| crystal | symmetry | method | remark | energy of mixing ΔE_mix (reference states: SiO2 and GeO2, both in space group P42/mnm) [meV per atom] |
|---|---|---|---|---|
| SiGeO4 | I41md | PBE | doubtful: it includes the strain energy of another functional's geometry | 27.27 |
| Si3GeO8 | Immm | SevenNet-0 (machine-learned potential) | - | 22.51 |